First-principles data

r²SCAN predicts that the platinum cadmium arsenide Pt5CdAs [No. 123] has a net magnetic moment μ of 0.00 μB/atom.